{"compound": "gas-phase dissociative electron attachment e⁻ + tBuCOOH → (CH3)3CCO + OH⁻", "system": "parent molecule: pivalic acid", "method": "PBE0-D3(BJ)//ωB97X-D3(BJ)", "remark": "not checked against measurements", "thermodynamic threshold energy at 0 K [eV]": 2.98}
{"compound": "amorphous HfO2 film surface with an areal OH density of 6.7/nm²", "system": "reaction O-H* + Hf(NMe2)4 → O-Hf(NMe2)3* + HNMe2 (Hf(NMe2)4 = tetrakis(dimethylamido)hafnium) at a full inhibitor layer of CF3COOH (bound by CF3COOH + OH* → C2O2F3* + H2O; 4.2 per nm²), less one molecule per cell,, at a gas pressure of 10 Pa, in a 1.19 nm² simulation cell", "method": "transition-state theory on ωB97M-V//r2SCAN+rVV10", "remark": "not checked against measurements; from a constrained structure, not a true saddle; one patch of a glass that a learned potential made; with estimated vibrations", "log10 of the net rate per site in s⁻¹ at 150 °C, ignoring competing reactions": 0.4, "log10 of the net rate per site in s⁻¹ at 250 °C, ignoring competing reactions": -0.7, "log10 of the net rate per site in s⁻¹ at 350 °C, ignoring competing reactions": -1.4}
{"compound": "gas-phase ion-pair formation e⁻ + SnMe(NMe2) → Sn(NMe2)⁺ + CH3⁻ + e⁻", "method": "r2SCAN-D4//ωB97X-D3(BJ)", "remark": "not checked against measurements", "thermodynamic threshold energy at 0 K [eV]": 8.78}
{"compound": "near-interfacial H_i defect in an a-Al2O3/a-In3GaZn2O8 stack", "system": "on the a-In3GaZn2O8 side, 6.8 Å from interface 2, bonds: 1 O at charge +1, 1 In and 1 Zn at charge -1", "method": "TASK", "remark": "one site in one model; one charge is only metastable; the same calculation in HSE06 missed its lab check", "(+1/-1) charge transition level above the a-In3GaZn2O8 VBM [eV]": 2.56}